Compound	Case	Theory	Remark	Si 2p3/2 BE (vs. E_vac of the adsorbate-free surface, one-point calibration to experiment) [eV]
hydroxyl-covered monoclinic HfO2(-111) with OH densities of 2.3 nm⁻² (terminal) and 2.3 nm⁻² (bridging)	Si atom (in C3H9Si; bonded to 3 C, and to O of the surface) of the adsorbed product of the step O-H* + SiMe3Cl → O-SiMe3* + HCl, coverage = 0.76/nm2	PBEsol ΔSCF on r2SCAN+rVV10 geometries	its lab check passed, but had no case like this; the product may have lower forms	105.34